Calculated properties

compound & space group & functional & volume [Å3/atom] \\
\hline
AlGaTe$_{5}$ & I$\bar{4}$ & r²SCAN & 33 \\